DFT results

HSE06 run on gallium aluminum phosphide Ga₃AlP₄ (#215), Cu interstitial (Cuᵢ), ordered phase of the alloy (remark: a lower state may be missing; this method missed its lab check) finished: upper limit of the stable charge-state range = 1 e, lowest stable charge state q = 0.00 e
rev-vdW-DF2 run on clean Si0.5Ge0.5(001)-2×1, band of the antisymmetric deformation of SiH3 bonded to Si (2 modes per cell) at the reacting site after the step Si2H6(g) → Si2H5* + H* (at the two atoms of one dimer (bare Si and bare Si)), 2.5 nm² cell (remark: the product may have lower forms) finished: mean harmonic wavenumber weighted by IR intensity = 898 cm-1